DFT results

According to r2SCAN+rVV10, Cd₂SnSiP₄ (I-4) has a crystallographic density Dx of 4.46 g cm⁻³, an energy relative to competing phases of 3 meV/atom and a cohesive energy of 3.36 eV atom⁻¹.